Calculated properties

At the ωB97M-V/SMD//B3LYP-D4 level, the aqueous oxidation of the Ge-Ge bond of GeH2(GeH3)-GeH3 (a cluster model of germanium) by peracetic acid (3 further explicit waters, etchant at 1 mol/L, one-step oxidation) (remark: this method missed its lab check; probably too high, as this functional overestimates saddles with a long O-O bond) shows an electronic energy of the transition state relative to the separated reactants (2 Ge-O bonds form, Ge-Ge breaks, O-O breaks and H transfer) of 98.6 kJ/mol. At the ωB97M-V/SMD//B3LYP-D4 level, the aqueous cleavage of the Hf-O bond of Hf(OH)3-OY(OH)2(H2O) (a cluster model of doped or mixed HfO2) by water (pure-water hydrolysis, 3 explicit water molecules added) (remark: this method missed its lab check; includes the metal's uptake of water; the metal may hold too few waters; forms with a further bridge, which can be much lower, were left out) shows an electronic energy of the transition state relative to the separated reactants (Hf-O breaks) of -118.5 kJ/mol and an electronic energy of the product complex relative to the separated reactants of -122.5 kJ/mol. According to ωB97M-V/SMD//B3LYP-D4, H2O2/HF-mediated oxidation of the Ge-Ge bond of Ge(GeH3)3-GeH3 (cluster model for Ge) in water (3 extra explicit H2O, preassociated etchant at 1 mol/L, concerted oxidation) (remark: this method missed its lab check; probably too high, as this functional overestimates saddles with a long O-O bond) has an electronic energy of the transition state relative to the separated reactants (2 Ge-O bonds form, Ge-Ge breaks, O-O breaks and H transfer) of 116.4 kJ/mol.